Q: What does PBEsol give for a neutral sulfur-site vacancy (VS) (site 1 of 3) in monoclinic Ag3TeS3 (#11) (28-atom cell, from the pure elements)?
A: The formation energy is 0.67 eV.

Q: What does MACE-MPA-0 (machine-learned potential) give for neutral antisite cobalt on the iridium sublattice (CoIr) (site 1 of 3) in monoclinic Co3Ir3Mo2 (#6) (32-atom cell, from the pure elements)?
A: The formation energy is 0.57 eV.

Q: What does r2SCAN give for a neutral interstitial boron atom (B_i) in trigonal Cu4Ba3P4 (#164) (33-atom cell, from the pure elements)?
A: The formation energy is 0.25 eV.

Task: estimate the LDA result for a neutral interstitial carbon atom (C_i) in tetragonal ScAsSe (#139) (30-atom cell, from the pure elements) (remark: doubtful: it includes the strain energy of another functional's geometry).
Answer: formation energy 3.92 eV